Within r2SCAN meta-GGA, Si2CGe in P3m1 is found to have a volume of 15.3 A^3/atom.